According to r²SCAN, an In atom (bonded to 5 O; 3.12 Å from the defect) at an O vacancy holding two H (charge +2; as one H on metal and a hydroxyl; the missing O was bonded to 1 In and 3 Zn; nearest metals Zn at 1.9 Å, In at 1.9 Å, Zn at 2.0 Å, Zn at 3.1 Å and Zn at 3.2 Å) in amorphous InGaZnO4 of low density (4.75 g/cm³) (remark: such values missed their lab check, which had only other elements; a learned potential made the glass) has a QCC C_Q for In-115 of 131 MHz and an asymmetry parameter η of the electric field gradient tensor of 0.34.